Within r2SCAN, Rb1 S8 V5 (Cm) is found to have an rms displacement of Rb along the a axis at 298 K of 0.134 Å, a root mean square displacement (RMSD) of Rb along the crystallographic b axis at 298 K of 0.109 Å, a 298 K rms displacement ⟨u_c²⟩^(1/2) of rubidium atoms of 0.129 Å, an rms displacement of V along the a axis at 298 K of 0.084 Å, a root mean square displacement (RMSD) of V along the crystallographic b axis at 298 K of 0.080 Å and a 298 K rms displacement ⟨u_c²⟩^(1/2) of vanadium atoms of 0.083 Å. Within r2SCAN, ZnSiO3 (Pbca) is found to have an rms displacement of O along the a axis at 298 K of 0.085 Å, a root mean square displacement (RMSD) of O along the crystallographic b axis at 298 K of 0.085 Å and a 298 K rms displacement ⟨u_c²⟩^(1/2) of oxygen atoms of 0.101 Å.